Computed values

vdW-DF2 predicts that substitutional gallium on the zinc site (GaZn) in tetragonal AgCuZnGeTe4 [I-4] (1 in 5) (remark: doubtful: it includes the strain energy of another functional's geometry) has a substitution energy E_sub of 0.0 eV.

DFT (PBEsol) gives a (0001) film of EuHg3 (about 8 Å thick, with La for the outermost Eu) a net magnetization of 0.6 μB per atom.

r2SCAN meta-GGA gives In4B4P2Sb5As [Fmm2] an E_form of 0.2 eV atom⁻¹.

HSE06 hybrid DFT gives Y substituting for Ti in baddeleyite-type TiO2 [P21/c] (12.5% Y) a calculated largest eigenvalue gap in the neighborhood of the Fermi level of 3.811 eV and a calculated gap between the highest occupied and lowest unoccupied levels of 0.000 eV. In the lab, undoped TiO2 (phase not stated) shows a band gap of 2.9 eV.